Simulation summary

single Pd_ad on clean NiSi(010) (standard Pnma setting, b shorter than a and c) | r2SCAN+rVV10 (remark: this method missed its lab check on barriers; a lower route may have been missed; the thin slab distorts; the surface is metastable, as it has a lower form) | hopping diffusion barrier in the second easiest direction: 1.806 eV
a single Na adatom on bare Si(100), with buckled dimers (p(2×2)) | r2SCAN+rVV10 (remark: this method missed its lab check on barriers; probably depends on the cell's size; may depend on the cell and k-mesh) | hopping diffusion barrier in the second easiest direction: 0.294 eV